Relaxed structures from a DFT study of an O vacancy near the interface of orthorhombic Hf0.5Zr0.5O2(100) on amorphous Al2O3

They can include metastable forms and reference structures, such as a clean host or a free molecule. Learned potentials proposed many of the starting structures, and made any amorphous part.

A periodic cell (Al108Hf50O361Zr50), relaxed in HSE06:
569
Lattice="11.3553 11.343 0 -11.2586 11.343 0 0 0 24.4208" pbc="T T T"
O -7.693 8.173 0.12
O 3.613 8.175 0.12
O -3.771 8.666 0.104
O 7.539 8.664 0.103
O -6.827 10.778 0.095
O 4.478 10.776 0.098
O -5.054 12.94 0.094
O 6.247 12.939 0.106
O -4.146 15.305 0.051
O 7.156 15.306 0.062
O 1.381 3.392 0.169
O -2.679 6.1 0.173
O 1.425 14.74 0.161
O -6.557 15.834 0.231
O 4.745 15.832 0.238
O -2.63 17.442 0.17
O -1.235 10.069 0.388
O 10.071 10.07 0.394
O -0.172 6.456 0.517
O -9.502 10.989 0.519
O 1.807 10.988 0.53
O -2.274 13.527 0.496
O 9.015 13.525 0.488
O -0.126 17.799 0.518
Zr -4.897 11.111 0.944
Zr 6.399 11.116 0.961
Zr 4.145 6.38 1.055
Zr -9.349 12.981 1.134
Zr 1.953 12.989 1.126
Zr -2.387 15.588 1.15
Zr 4.192 17.725 1.057
Zr -2.443 4.245 1.152
Zr -0.208 8.311 1.23
Zr -0.159 19.654 1.231
Hf 1.074 5.063 1.418
Hf 1.122 16.408 1.419
Hf -3.752 7.208 1.506
Hf -8.063 9.733 1.461
Hf 3.245 9.728 1.464
Hf -1.391 11.959 1.546
Hf -5.718 14.385 1.464
Hf 5.576 14.38 1.475
Hf -3.703 18.551 1.504
Hf 9.912 11.959 1.553
O -7.482 13.173 1.803
O 3.812 13.163 1.81
O -3.155 10.962 1.961
O 8.148 10.963 1.966
O -0.661 4.05 2.08
O 1.533 8.612 2.079
O -0.61 15.39 2.086
O 1.582 19.958 2.076
O -5.382 6.187 2.24
O 5.928 6.18 2.235
O -1.859 7.92 2.42
O -1.812 19.268 2.42
O 0.411 1.145 2.489
O 2.795 5.644 2.521
O -6.222 10.22 2.463
O 5.075 10.217 2.475
O 0.461 12.487 2.479
O 2.84 16.993 2.524
O -3.948 14.755 2.561
O 7.346 14.755 2.566
O -7.454 8.008 2.738
O 3.855 7.999 2.734
O -5.207 12.566 2.707
O 6.083 12.562 2.723
O 1.623 3.404 2.79
O -2.943 5.667 2.8
O 1.674 14.746 2.785
O -2.892 17.012 2.797
O -0.756 10.282 2.862
O -0.711 21.64 2.878
O 0.382 6.419 3.095
O -4.207 8.551 3.099
O 7.096 8.55 3.096
O 2.641 10.93 3.15
O -8.66 10.956 3.115
O 0.429 17.765 3.094
O -1.853 13.11 3.216
O 9.44 13.125 3.208
O -6.375 15.296 3.214
O 4.921 15.303 3.218
Zr -2.516 9.655 3.71
Zr 8.79 9.654 3.708
Zr -6.911 11.979 3.724
Zr -0.161 2.892 3.779
Zr 2.116 7.425 3.787
Zr 4.367 11.971 3.76
Zr -0.101 14.228 3.785
Zr 2.16 18.777 3.788
Zr -4.72 5.129 3.864
Zr -4.665 16.47 3.862
Hf 3.076 4.084 4.114
Hf -1.42 6.37 4.077
Hf 5.328 8.645 4.088
Hf -5.977 8.652 4.088
Hf -10.504 10.898 4.102
Hf 0.798 10.88 4.079
Hf -3.693 13.184 4.074
Hf 7.6 13.182 4.076
Hf 3.114 15.439 4.119
Hf -1.371 17.71 4.077
O -3.577 11.121 4.629
O 7.733 11.117 4.635
O -8.061 13.37 4.632
O 3.232 13.38 4.636
O -1.278 4.346 4.674
O -5.847 6.622 4.709
O 5.461 6.619 4.704
O 0.983 8.879 4.661
O -1.238 15.683 4.666
O 1.009 20.21 4.656
O 0.157 1.286 5.124
O 2.424 5.826 5.12
O -2.081 8.101 5.085
O -6.607 10.395 5.116
O 4.671 10.382 5.135
O 0.276 12.593 5.12
O 2.469 17.179 5.128
O -2.035 19.447 5.087
O -4.305 14.875 5.181
O 6.99 14.876 5.183
O 1.326 3.549 5.413
O -3.202 5.829 5.383
O -7.74 8.128 5.386
O 3.564 8.121 5.382
O -0.943 10.37 5.426
O -5.439 12.642 5.379
O 5.861 12.633 5.387
O 1.358 14.898 5.405
O -3.153 17.174 5.381
O -0.868 21.714 5.451
O -0.155 6.593 5.803
O -4.666 8.867 5.797
O 6.636 8.867 5.794
O -9.203 11.099 5.829
O -2.375 13.379 5.813
O 8.902 13.379 5.824
O -6.896 15.65 5.836
O 4.405 15.651 5.84
O -0.12 17.922 5.809
Zr -2.553 4.084 6.413
Zr 4.235 6.369 6.407
Zr -0.282 8.653 6.403
Zr -4.791 10.902 6.391
Zr 6.519 10.899 6.4
Zr -9.299 13.132 6.407
Zr 2.021 13.116 6.403
Zr -2.5 15.429 6.409
Zr 4.284 17.712 6.411
Zr -0.243 19.975 6.407
Hf 0.967 5.152 6.721
Hf -3.532 7.425 6.712
Hf -8.043 9.703 6.744
Hf 3.258 9.723 6.721
Hf -1.266 11.954 6.725
Hf 10.034 11.963 6.726
Hf -5.758 14.221 6.745
Hf 5.549 14.223 6.747
Hf 1.019 16.487 6.729
Hf -3.488 18.768 6.712
O -0.722 4.003 7.309
O -5.222 6.276 7.26
O 6.084 6.278 7.258
O 1.548 8.621 7.299
O -2.988 10.842 7.318
O 8.319 10.839 7.32
O -7.472 13.075 7.308
O 3.851 13.066 7.3
O -0.675 15.346 7.311
O 1.587 19.949 7.307
O 0.462 1.121 7.73
O 2.736 5.678 7.702
O 0.51 12.46 7.722
O 2.788 17.02 7.71
O -1.772 7.963 7.757
O -6.251 10.213 7.795
O 5.047 10.213 7.788
O -3.988 14.761 7.752
O 7.317 14.764 7.759
O -1.729 19.304 7.762
O -2.851 5.681 7.989
O -7.404 7.965 8.008
O 3.901 7.969 8.003
O -0.662 10.212 8.034
O -5.112 12.504 8.044
O 6.202 12.501 8.048
O -2.804 17.024 7.989
O -0.61 21.554 8.043
O 1.617 3.4 8.059
O 1.658 14.755 8.077
O 0.393 6.312 8.445
O -4.128 8.529 8.449
O 7.176 8.536 8.445
O 2.688 10.848 8.446
O -8.607 10.824 8.498
O -1.842 13.122 8.477
O 9.465 13.127 8.481
O -6.347 15.337 8.487
O 4.959 15.335 8.489
O 0.439 17.655 8.45
Zr -4.67 5.164 9.013
Zr 2.135 7.39 9.004
Zr 4.449 11.933 9.042
Zr -4.621 16.506 9.011
Zr 2.18 18.731 9.011
Zr -0.187 2.87 9.05
Zr -2.457 9.716 9.082
Zr 8.854 9.716 9.086
Zr -6.86 11.928 9.05
Zr -0.141 14.215 9.05
Hf -1.41 6.397 9.35
Hf -10.471 10.817 9.3
Hf 0.836 10.822 9.286
Hf 3.112 4.006 9.369
Hf -5.911 8.578 9.407
Hf 5.394 8.579 9.401
Hf -3.638 13.196 9.416
Hf 7.669 13.198 9.423
Hf 3.159 15.354 9.374
Hf -1.363 17.738 9.354
O -5.915 6.541 9.833
O 5.393 6.542 9.83
O 0.957 8.821 9.919
O 3.264 13.317 9.944
O 1.003 20.16 9.93
O -1.213 4.377 10.002
O -3.575 11.177 9.982
O 7.736 11.178 9.985
O -8.042 13.317 9.951
O -1.167 15.718 10.003
O 2.469 5.739 10.235
O 2.513 17.084 10.244
O 0.215 1.198 10.296
O 0.266 12.541 10.29
O -4.209 14.939 10.335
O 7.095 14.941 10.341
O -1.991 8.122 10.414
O -1.945 19.465 10.416
O -3.225 5.891 10.546
O -6.548 10.338 10.51
O 4.756 10.338 10.5
O -3.178 17.234 10.546
O -0.983 10.44 10.63
O 10.324 10.438 10.639
O 1.324 3.485 10.724
O -7.764 8.066 10.669
O 3.541 8.065 10.665
O -5.504 12.696 10.723
O 5.802 12.696 10.722
O 1.374 14.827 10.734
O -4.507 8.905 11.004
O 6.797 8.905 11.003
O -0.168 6.623 11.173
O -9.18 10.931 11.197
O 2.133 10.93 11.175
O -2.349 13.373 11.161
O 8.958 13.375 11.165
O -6.881 15.584 11.231
O 4.426 15.586 11.234
O -0.123 17.964 11.179
Zr -9.378 12.906 11.532
Zr 1.931 12.904 11.527
Zr 4.11 6.282 11.637
Zr -0.234 8.763 11.645
Zr 4.159 17.626 11.642
Zr -2.674 4.166 11.654
Zr -4.783 10.865 11.703
Zr 6.523 10.864 11.7
Zr -2.627 15.508 11.653
Zr -0.187 20.103 11.653
Hf 0.803 5.061 11.888
Hf 0.853 16.404 11.894
Hf -3.422 7.422 11.962
Hf -3.376 18.765 11.962
Hf -7.909 9.543 12.12
Hf 3.397 9.543 12.114
Hf -1.244 11.959 12.176
Hf 10.062 11.959 12.18
Hf -5.934 14.074 12.231
Hf 5.376 14.075 12.23
O -5.397 6.852 12.341
O 5.909 6.851 12.339
O -0.85 4.134 12.658
O 2.358 5.935 12.728
O -2.86 10.69 12.714
O 8.445 10.689 12.715
O -0.803 15.477 12.659
O 2.408 17.278 12.735
O 1.513 8.544 12.788
O -7.845 13.326 12.771
O 3.462 13.328 12.767
O 1.561 19.886 12.794
O 0.39 1.651 12.928
O 0.438 12.993 12.924
O -4.156 14.724 12.96
O 7.153 14.726 12.962
O -2.988 5.713 13.098
O -1.622 8.094 13.125
O -0.178 10.361 13.108
O -2.942 17.055 13.097
O -1.576 19.435 13.129
O -0.133 21.702 13.116
O -6.095 9.793 13.184
O 5.209 9.794 13.179
O -5.154 12.254 13.217
O 6.153 12.254 13.215
O -7.486 7.71 13.438
O 3.82 7.71 13.433
O -3.91 8.26 13.832
O 7.394 8.26 13.831
O -1.874 1.98 13.906
Al -0.337 2.99 13.946
O 1.367 3.881 13.915
Al -5.672 7.81 13.892
Al 5.632 7.809 13.89
O -8.43 10.442 13.908
O 2.875 10.445 13.9
O -1.827 13.323 13.904
Al -0.29 14.332 13.944
O 1.415 15.224 13.916
Al 2.114 7.167 14.048
Al -2.628 9.513 14.082
Al 8.678 9.512 14.083
O -6.849 15.148 14.143
O 4.459 15.148 14.143
Al 2.163 18.51 14.053
Al 2.887 2.909 14.197
Al 1.205 9.918 14.196
Al 2.936 14.252 14.194
Al 1.254 21.261 14.2
Al -3.339 14.073 14.361
Al 7.971 14.074 14.361
O 0.314 6.381 14.468
O 0.363 17.724 14.47
Al -3.621 5.748 14.746
Al -1.126 7.363 14.736
Al -3.575 17.093 14.744
Al -1.077 18.706 14.74
O -5.374 6.087 14.792
O 5.93 6.088 14.791
Al -4.856 11.671 14.845
Al 6.453 11.671 14.843
Al -7.089 9.945 15.015
Al 4.217 9.948 15.01
Al 4.474 5.182 15.203
Al 4.524 16.524 15.205
O 1.589 8.43 15.289
O -3.523 10.552 15.27
O 7.783 10.55 15.27
O 1.636 19.772 15.294
O -3.21 4.146 15.412
Al 0.966 4.973 15.404
O 2.757 5.823 15.355
O -1.267 9.06 15.399
O -3.166 15.489 15.41
Al 1.013 16.315 15.405
O 2.806 17.165 15.358
O -1.22 20.402 15.403
O -6.025 8.528 15.495
O 5.278 8.53 15.491
O -4.254 13.153 15.495
O 7.056 13.151 15.494
O -0.501 3.879 15.588
O -10.526 10.975 15.644
O 0.78 10.976 15.64
O -8.919 13.447 15.558
O 2.392 13.444 15.554
O -0.455 15.222 15.586
O -2.382 6.608 15.732
O -2.335 17.949 15.733
O -6.238 11.318 15.812
O 5.069 11.319 15.809
O -8.061 9.93 16.535
O 3.244 9.933 16.53
Al -9.597 12.244 16.515
Al 1.713 12.242 16.512
Al -0.287 9.965 16.59
Al -0.239 21.307 16.592
Al -1.937 3.994 16.655
Al -1.892 15.341 16.652
O 4.445 4.902 16.956
Al -5.18 8.151 17.002
Al 6.124 8.152 17
Al 2.211 8.639 16.951
Al -3.091 10.307 16.966
Al 8.215 10.306 16.965
O 4.494 16.246 16.957
Al 2.259 19.982 16.956
O 1.165 5.236 17.225
Al -3.928 13.335 17.191
Al 7.381 13.334 17.189
O 1.212 16.577 17.226
O -2.223 2.331 17.271
O -3.445 8.632 17.333
O 7.859 8.632 17.332
O -2.176 13.677 17.267
O -4.654 6.463 17.431
O -1.487 10.907 17.445
O 9.819 10.905 17.446
O -4.609 17.808 17.429
Al 2.919 5.663 17.485
Al -6.964 10.998 17.499
Al 4.344 10.999 17.497
Al 2.967 17.005 17.483
Al -2.748 6.881 17.676
Al -2.703 18.225 17.677
O 0.474 1.384 17.757
O 3.086 7.383 17.779
O 0.716 9.165 17.812
O -3.945 11.644 17.765
O 7.359 11.643 17.763
O 0.525 12.728 17.753
O 3.132 18.724 17.781
O 0.764 20.508 17.816
O -5.958 9.417 17.935
O 5.347 9.418 17.933
O -8.47 11.972 17.86
O 2.838 11.972 17.858
O -4.81 14.573 17.89
O 6.499 14.574 17.881
Al -5.319 16.208 17.911
Al 5.989 16.206 17.913
O -2.319 5.08 17.989
O -2.276 16.424 17.988
Al -1.192 1.207 18.197
Al -1.141 12.554 18.187
O -0.979 7.15 18.266
O -0.932 18.492 18.267
Al 0.21 5.85 18.6
Al 0.258 17.192 18.6
O -6.199 11.647 19.003
O 5.107 11.646 19.004
Al -9.618 12.419 19.181
Al 1.69 12.418 19.178
O 3.099 5.341 19.305
Al 0.043 8.335 19.312
O 3.146 16.682 19.304
Al 0.089 19.677 19.314
O 1.209 6.995 19.493
Al -4.374 11.446 19.477
Al 6.933 11.448 19.475
O 1.256 18.337 19.496
Al -6.316 9.21 19.617
Al 4.992 9.216 19.617
O -3.329 6.803 19.728
O -5.402 16.286 19.676
O 5.905 16.281 19.679
O -3.281 18.149 19.726
O -1.133 2.094 19.77
O 1.662 2.832 19.756
O -0.464 4.721 19.773
Al 3.05 7.241 19.767
O -8.091 9.194 19.846
O 3.216 9.196 19.846
O -1.087 13.432 19.765
O 1.71 14.174 19.754
O -0.418 16.061 19.77
Al 3.097 18.581 19.768
O -6.321 7.472 19.874
O 4.986 7.477 19.874
Al -2.273 5.133 19.96
O -10.784 11.181 19.991
O 0.523 11.18 19.988
Al -2.226 16.477 19.959
O -1.476 8.898 20.145
O -2.522 11.497 20.069
O 8.791 11.501 20.059
O -1.428 20.243 20.146
O -3.194 3.694 20.321
Al 3.036 3.877 20.25
Al 6.304 6.461 20.349
O -6.823 14.177 20.335
O 4.484 14.177 20.341
O -3.145 15.036 20.318
Al 3.084 15.219 20.25
Al 0.064 3.184 20.41
Al -5.003 6.457 20.351
O -4.913 10.017 20.366
O 6.394 10.021 20.368
Al -6.82 12.421 20.447
Al 4.487 12.421 20.449
O -4.472 12.976 20.366
O 6.837 12.977 20.366
Al 0.109 14.524 20.405
O -8.499 11.878 20.512
O 2.807 11.879 20.511
Al -4.995 14.724 20.475
Al 6.312 14.724 20.488
Al -2.68 13.304 20.643
Al 8.627 13.307 20.644
Al -1.072 10.59 20.669
Al 10.236 10.591 20.671
Al -9.256 10.234 20.754
Al 2.051 10.235 20.754
O 0.824 8.934 20.979
O 0.87 20.277 20.98
Al -2.402 7.693 21.15
Al -2.355 19.039 21.151
O -1.987 5.988 21.569
O -1.94 17.332 21.567
O 3.034 7.168 21.814
O 3.081 18.51 21.814
O 2.494 4.29 21.941
O 2.54 15.634 21.94
O -3.568 8.708 22.039
O 7.738 8.714 22.039
O -6.267 11.641 21.973
O 5.039 11.643 21.975
O 0.194 2.751 22.122
O -4.891 6.254 22.088
Al -4.998 10.295 22.117
Al 6.309 10.299 22.12
O 0.239 14.092 22.117
O -4.84 17.603 22.086
O -5.041 14.874 22.287
O 6.272 14.865 22.298
Al 0.265 8.112 22.416
O -8.527 10.089 22.423
O 2.778 10.092 22.425
O -1.02 10.555 22.421
O 10.285 10.559 22.424
O -2.54 13.407 22.413
O 8.77 13.405 22.412
Al 0.312 19.456 22.417
O 0.463 6.354 22.452
O 0.511 17.698 22.452
O -6.014 8.887 22.568
O 5.292 8.89 22.569
Al 2.122 5.9 22.652
Al 2.169 17.242 22.653
Al -7.717 8.546 22.811
Al 3.59 8.549 22.811
Al 1.77 2.974 22.918
O -1.446 7.979 22.904
Al 1.815 14.316 22.912
O -1.399 19.324 22.902
Al -4.715 7.777 23.118
Al 6.592 7.782 23.118
Al -7.63 11.48 23.11
Al 3.678 11.481 23.113
Al -1.25 5.996 23.298
Al -1.203 17.34 23.296
Al -1.137 2.465 23.426
Al -2.468 9.573 23.412
Al 8.836 9.576 23.416
O -3.893 10.857 23.404
O 7.41 10.861 23.412
O -8.544 12.939 23.391
O 2.76 12.939 23.39
Al -3.987 13.847 23.388
Al -1.088 13.809 23.425
Al 7.333 13.841 23.409
Al -5.205 16.331 23.414
Al 6.099 16.324 23.419
O -1.274 4.22 23.786
O 0.806 8.935 23.842
Al 0.235 10.671 23.827
O -1.224 15.564 23.783
O 0.85 20.279 23.842
Al 0.28 22.017 23.83
O -0.181 1.091 24.239
O -0.127 12.431 24.229
O -5.387 6.682 24.342
O 5.919 6.685 24.34
O 2.424 5.825 24.379
O 2.471 17.17 24.38
